DFT (r2SCAN) gives an O atom (bonded to 1 In, 1 Ga and 1 Zn; 2.77 Å from the defect) at an O vacancy holding one H (charge -1; as H on metal; the missing O was bonded to 3 In and 1 Zn; nearest metals Zn at 1.6 Å, In at 1.9 Å, In at 2.4 Å, In at 2.4 Å and Ga at 3.5 Å) in InGaZnO4 in the amorphous phase (remark: not checked against measurements; a learned potential made the glass; metals trap two of the electrons, and in HSE06 such forms are almost never as stable as charge +1; without the cell's charged background, about 0.2 eV higher per unit of positive charge; with the core hole its sign may differ) a ΔEB(O 1s, initial state) with respect to the pristine-film O average of 0.02 eV and a change in the atom's initial-state O 1s binding energy on introducing the defect of 0.10 eV.
DFT (r2SCAN) gives an O atom (bonded to 3 In; 3.38 Å from the defect) at an O vacancy (charge 0; the missing O was bonded to 2 In, 1 Ga and 1 Zn; nearest metals In at 1.6 Å, In at 2.0 Å, Zn at 2.5 Å, Ga at 2.8 Å and Zn at 3.6 Å) in amorphous In-Ga-Zn oxide (In:Ga:Zn = 5:1:3) (remark: not checked against measurements; a learned potential made the glass; with the core hole its sign may differ) a ΔEB(O 1s, initial state) with respect to the pristine-film O average of -0.62 eV and a change in the atom's initial-state O 1s binding energy on introducing the defect of -0.02 eV.
DFT (r2SCAN) gives an O atom (bonded to 2 Ga and 1 Zn; 3.01 Å from the defect) at interstitial H (charge -1; as a hydroxyl; nearest metals Ga at 2.5 Å, Ga at 2.6 Å, Ga at 2.6 Å, Ga at 2.6 Å and In at 2.6 Å) in amorphous In-Ga-Zn oxide (In:Ga:Zn = 1:2:1) (remark: not checked against measurements; a learned potential made the glass; metals trap two of the electrons, and in HSE06 such forms are almost never as stable as charge +1; without the cell's charged background, about 0.2 eV higher per unit of positive charge; with the core hole its sign may differ) a ΔEB(O 1s, initial state) with respect to the pristine-film O average of -0.38 eV and a change in the atom's initial-state O 1s binding energy on introducing the defect of 0.19 eV.
DFT (r2SCAN) gives an O atom (bonded to 3 In and 1 Zn; 3.23 Å from the defect) at an O vacancy holding one H (charge -1; as H on metal; the missing O was bonded to 1 In and 2 Ga; nearest metals Ga at 1.8 Å, In at 2.1 Å, Ga at 2.7 Å, In at 3.2 Å and Zn at 3.3 Å) in amorphous In-Ga-Zn-O (In:Ga:Zn = 2:1:1) (remark: not checked against measurements; a learned potential made the glass; it may ionize in a larger cell; metals trap two of the electrons, and in HSE06 such forms are almost never as stable as charge +1; includes a lasting rearrangement of the glass; without the cell's charged background, about 0.2 eV higher per unit of positive charge; with the core hole its sign may differ) a ΔEB(O 1s, initial state) with respect to the pristine-film O average of 0.30 eV and a change in the atom's initial-state O 1s binding energy on introducing the defect of 0.15 eV.
DFT (r2SCAN) predicts that an O atom (bonded to 3 In and 2 Zn; to 2 In and 2 Zn without the defect; 3.31 Å from the defect) at interstitial H (charge -1; as H on metal; nearest metals Zn at 1.6 Å, Zn at 1.9 Å, In at 2.9 Å, Zn at 3.0 Å and Zn at 3.0 Å) in amorphous In-Zn oxide (In:Zn = 1:3) (remark: not checked against measurements; a learned potential made the glass; usually not the lowest form at this charge; without the cell's charged background, about 0.2 eV higher per unit of positive charge; with the core hole its sign may differ) has a ΔEB(O 1s, initial state) with respect to the pristine-film O average of -0.28 eV and a change in the atom's initial-state O 1s binding energy on introducing the defect of -0.27 eV.
DFT (r2SCAN) predicts that an O atom (bonded to 2 Ga and 1 Zn; 3.85 Å from the defect) at an O vacancy holding one H (charge -1; as H on metal; the missing O was bonded to 2 In and 2 Zn; nearest metals In at 1.7 Å, Zn at 1.9 Å, Zn at 2.0 Å, Zn at 2.6 Å and Zn at 3.3 Å) in amorphous In-Ga-Zn-O (In:Ga:Zn = 1:1:2) (remark: not checked against measurements; a learned potential made the glass; it may ionize in a larger cell; metals trap two of the electrons, and in HSE06 such forms are almost never as stable as charge +1; includes a lasting rearrangement of the glass; without the cell's charged background, about 0.2 eV higher per unit of positive charge; with the core hole its sign may differ) has a ΔEB(O 1s, initial state) with respect to the pristine-film O average of -0.28 eV and a change in the atom's initial-state O 1s binding energy on introducing the defect of -0.04 eV.
DFT (r2SCAN) gives an O atom (bonded to 3 In; 3.22 Å from the defect) at interstitial H (charge +1; as a hydroxyl; nearest metals In at 2.5 Å, In at 2.7 Å, Ga at 2.7 Å, In at 2.8 Å and In at 2.9 Å) in amorphous In-Ga-Zn-O (In:Ga:Zn = 10:1:1) (remark: not checked against measurements; a learned potential made the glass; includes a lasting rearrangement of the glass; without the cell's charged background, about 0.2 eV higher per unit of positive charge; with the core hole its sign may differ) a ΔEB(O 1s, initial state) with respect to the pristine-film O average of 0.28 eV and a change in the atom's initial-state O 1s binding energy on introducing the defect of 0.55 eV.
DFT (r2SCAN) predicts that an O atom (bonded to 3 In and 1 Ga; 4.00 Å from the defect) at an O vacancy holding two H (charge +2; as one H on metal and a hydroxyl; the missing O was bonded to 3 In and 1 Zn; nearest metals In at 2.0 Å, Zn at 2.1 Å, In at 2.3 Å, In at 2.7 Å and Ga at 3.1 Å) in amorphous In-Ga-Zn-O (In:Ga:Zn = 4:2:3) (remark: not checked against measurements; a learned potential made the glass; without the cell's charged background, about 0.2 eV higher per unit of positive charge; with the core hole its sign may differ) has a ΔEB(O 1s, initial state) with respect to the pristine-film O average of 0.34 eV and a change in the atom's initial-state O 1s binding energy on introducing the defect of 0.49 eV.
DFT (r2SCAN) gives an O atom (bonded to 4 Zn; 3.65 Å from the defect) at interstitial H (charge -1; as a hydroxyl; nearest metals Zn at 2.4 Å, Zn at 2.4 Å, Zn at 2.6 Å, Zn at 2.6 Å and Zn at 2.7 Å) in non-crystalline Ga-Zn oxide of metal composition Ga:Zn = 1:5 (remark: not checked against measurements; a learned potential made the glass; metals trap two of the electrons, and in HSE06 such forms are almost never as stable as charge +1; includes a lasting rearrangement of the glass; without the cell's charged background, about 0.2 eV higher per unit of positive charge; with the core hole its sign may differ) a ΔEB(O 1s, initial state) with respect to the pristine-film O average of 0.59 eV and a change in the atom's initial-state O 1s binding energy on introducing the defect of -0.04 eV.
DFT (r2SCAN) gives an O atom (bonded to 2 In and 1 Ga; 2.83 Å from the defect) at an O vacancy holding one H (charge -1; as H on metal; the missing O was bonded to 3 In; nearest metals In at 1.7 Å, In at 1.9 Å, In at 2.4 Å, Ga at 3.4 Å and In at 3.4 Å) in non-crystalline In-Ga oxide of metal composition In:Ga = 1:1 (remark: not checked against measurements; a learned potential made the glass; metals trap two of the electrons, and in HSE06 such forms are almost never as stable as charge +1; without the cell's charged background, about 0.2 eV higher per unit of positive charge; with the core hole its sign may differ) a ΔEB(O 1s, initial state) with respect to the pristine-film O average of -0.47 eV and a change in the atom's initial-state O 1s binding energy on introducing the defect of 0.08 eV.
DFT (r2SCAN) gives an O atom (bonded to 2 In, 1 Ga and 1 Zn; 3.10 Å from the defect) at an O vacancy (charge +2; the missing O was bonded to 1 In and 2 Zn; nearest metals Zn at 2.2 Å, In at 2.6 Å, Zn at 2.9 Å, Zn at 3.2 Å and In at 3.2 Å) in amorphous In-Ga-Zn-O (In:Ga:Zn = 3:1:2) (remark: not checked against measurements; a learned potential made the glass; without the cell's charged background, about 0.2 eV higher per unit of positive charge; with the core hole its sign may differ) a ΔEB(O 1s, initial state) with respect to the pristine-film O average of 0.82 eV and a change in the atom's initial-state O 1s binding energy on introducing the defect of 0.29 eV.
DFT (r2SCAN) predicts that an O atom (bonded to 2 Ga and 1 Zn; 2.42 Å from the defect) at interstitial H (charge -1; as H on metal; nearest metals Ga at 1.6 Å, Ga at 1.9 Å, Ga at 2.6 Å, Zn at 2.7 Å and Zn at 3.2 Å) in non-crystalline Ga-Zn oxide of metal composition Ga:Zn = 2:1 (remark: not checked against measurements; a learned potential made the glass; usually not the lowest form at this charge; without the cell's charged background, about 0.2 eV higher per unit of positive charge; with the core hole its sign may differ) has a ΔEB(O 1s, initial state) with respect to the pristine-film O average of -0.37 eV and a change in the atom's initial-state O 1s binding energy on introducing the defect of -0.29 eV.
DFT (r2SCAN) predicts that an O atom (bonded to 4 In; 3.05 Å from the defect) at an O vacancy holding two H (charge 0; as two H on metals; the missing O was bonded to 3 In and 1 Zn; nearest metals In at 2.1 Å, In at 2.1 Å, In at 2.1 Å, In at 3.3 Å and In at 3.8 Å) in amorphous In-Ga-Zn oxide (In:Ga:Zn = 4:1:1) (remark: not checked against measurements; a learned potential made the glass; includes a lasting rearrangement of the glass; with the core hole its sign may differ) has a ΔEB(O 1s, initial state) with respect to the pristine-film O average of 0.00 eV and a change in the atom's initial-state O 1s binding energy on introducing the defect of -0.07 eV.
DFT (r2SCAN) predicts that an O atom (bonded to 2 In and 1 Zn; 3.60 Å from the defect) at an O vacancy (charge +2; the missing O was bonded to 3 In and 1 Zn; nearest metals In at 2.1 Å, In at 2.2 Å, Zn at 2.3 Å, In at 2.7 Å and Zn at 3.2 Å) in non-crystalline In-Zn oxide of metal composition In:Zn = 2:1 (remark: not checked against measurements; a learned potential made the glass; includes a lasting rearrangement of the glass; without the cell's charged background, about 0.2 eV higher per unit of positive charge; with the core hole its sign may differ) has a ΔEB(O 1s, initial state) with respect to the pristine-film O average of 0.31 eV and a change in the atom's initial-state O 1s binding energy on introducing the defect of 0.20 eV.
DFT (r2SCAN) predicts that an O atom (bonded to 3 In; 3.05 Å from the defect) at an O vacancy (charge +2; the missing O was bonded to 4 In; nearest metals In at 2.3 Å, In at 2.4 Å, In at 2.5 Å, In at 2.6 Å and In at 3.6 Å) in amorphous In-Ga-Zn oxide (In:Ga:Zn = 3:1:1) (remark: not checked against measurements; a learned potential made the glass; without the cell's charged background, about 0.2 eV higher per unit of positive charge; with the core hole its sign may differ) has a ΔEB(O 1s, initial state) with respect to the pristine-film O average of 0.15 eV and a change in the atom's initial-state O 1s binding energy on introducing the defect of 0.27 eV.
DFT (r2SCAN) gives an O atom (bonded to 4 Zn; 2.98 Å from the defect) at interstitial H (charge -1; as H on metal; nearest metals Zn at 1.7 Å, Zn at 1.9 Å, Zn at 2.3 Å, Zn at 2.6 Å and Zn at 3.1 Å) in non-crystalline In-Zn oxide of metal composition In:Zn = 1:5 (remark: not checked against measurements; a learned potential made the glass; usually not the lowest form at this charge; without the cell's charged background, about 0.2 eV higher per unit of positive charge; with the core hole its sign may differ) a ΔEB(O 1s, initial state) with respect to the pristine-film O average of 0.21 eV and a change in the atom's initial-state O 1s binding energy on introducing the defect of -0.01 eV.